Task: estimate the DFT (r2SCAN) result for orthorhombic Cu2Au3Zn4 (Immm, No. 71).
Answer: mean ε2 over 800–2500 nm (interband only, no Drude term) 40

Q: What does DFT (r2SCAN) give for tetragonal Pd12CuSn3 (P4/mmm, No. 123)?
A: The mean ε2 over 800–2500 nm (interband only, no Drude term) is 51.

Task: estimate the DFT (r2SCAN) result for monoclinic Ti2Ni3Cu2 (C2/m, No. 12).
Answer: mean ε2 over 800–2500 nm (interband only, no Drude term) 30

Task: estimate the DFT (r2SCAN) result for tetragonal BaRu4B4 (P42/n, No. 86).
Answer: mean ε2 over 800–2500 nm (interband only, no Drude term) 29